Compound & Theory & Remark & Adatom adsorption energy, E_ads = E(slab+atom) − E(slab) − E(atom) [eV] \\
\hline
a single Ru adatom on Ru(0001) with Ag in a quarter of its top layer & GGA-PBEsol & the same calculation in r2SCAN+rVV10 missed its lab check on metal adatoms; the added element's arrangement is assumed & -6.668 \\
single adatom of W on Cu(100) with one quarter of its top-layer sites taken by Sn & r²SCAN+rVV10 & this method missed its lab check on metal adatoms; the adatom is metastable, as it's lower once it enters or rearranges the surface; the added element's arrangement is assumed & -3.141 \\
single W adatom on one layer of pseudomorphic Ta on Mo(110) & GGA-PBEsol & the same calculation in r2SCAN+rVV10 missed its lab check on metal adatoms; the added element's arrangement is assumed & -6.661 \\